1. low-density a-InGaZnO4 (ρ = 5.53 g/cm³), O atom (bonded to 1 In, 1 Ga and 2 Zn; 3.12 Å from the defect) at interstitial H (charge +1; as a hydroxyl; nearest metals Zn at 2.4 Å, In at 2.6 Å, In at 2.7 Å, Ga at 2.9 Å and In at 3.4 Å): r2SCAN (remark: such values missed their lab check; a learned potential made the glass; includes a lasting rearrangement of the glass) quadrupole coupling C_Q of ¹⁷O 3.97 MHz, field-gradient asymmetry η 0.82